Within LAK on r²SCAN geometries, P6_3mc GaN with a substitutional Te_N concentration of 6.1×10²⁰ cm⁻³ (1.39% of N sites) (periodic array of neutral dopants, at the undoped r2SCAN lattice, no spin-orbit coupling) (remark: not checked against measurements) is found to have a doping shift ΔE_v of the lowest-energy component of the split VB edge of -0.155 eV, a weight of the lowest split VBM level in the spectral function of 12 %, a dopant-induced energy shift of the second-lowest-lying state split from the valence-band edge of 0.065 eV and a weight of the second-lowest split VBM level in the spectral function of 81 %.